Compound; Functional; C-H distance in the transition state (breaking bond) [Å]; Magnitude of the transition state's imaginary frequency (rigid slab) [cm-1]; Net Bader charge on the adsorbate in the transition state [e]; Zero-point correction to the forward barrier [eV]
reaction Ni(Cp)* → Ni(cyclo[CCHCHCHCH])* + H* on Si-terminated NiSi2(111); rev-vdW-DF2; 1.73; 1088; -1.12; -0.20
the reaction HCHO* → HCO* + H* on Al-terminated RuAl(100); rev-vdW-DF2; 1.90; 468; -1.66; -0.15